Computed values

crystal & symmetry & theory & volume [Å³/atom] \\
\hline
Sc$_3$AlGa$_4$S$_{12}$ & R3 & PET-OMat-S (machine-learned potential) & 19.8 \\
Al$_3$BP$_4$ & Cm & PBE & 18.5 \\